Computed values

GGA-PBEsol run on Ni₂AuCd (P4/mmm, No. 123), -0.5% [100] uniaxial strain (remark: without LO-TO splitting) finished: maximum zone-center phonon frequency (no LO-TO splitting) = 231 cm^-1
GGA-PBEsol run on TaCr7 (I4/mmm) finished: formation energy = 0.06 eV/atom